halite-type ZnO with magnesium replacing 25% of the host cations, stress-free, one quasi-random Zn36Mg12O48 cell / r2SCAN (remark: not checked against measurements) / a-axis lattice constant 4.252 angstrom